compound, symmetry, case, functional, result
Cd4Hg2S3TeSe2, Cm, -, Stillinger-Weber (force field), atomic volume 27.2 Å^3/atom
Ti2MnFeRu4, I4/mmm, -, PET-OMat-S (machine-learned potential), isotropic shear modulus μ (Hill approximation) 94.03 GPa; E_Hill 244.4 GPa; C11 313.2 GPa; C12 149.3 GPa; C13 153.3 GPa; C33 293.6 GPa
Co4N, Pm-3m, "+3% biaxial strain in the (111) plane, other dimensions held", PBEsol+DMFT, theoretical electronic band gap 0.00 eV
CoTeI, Pmmn, -, rVV10, theoretical electronic band gap 0.00 eV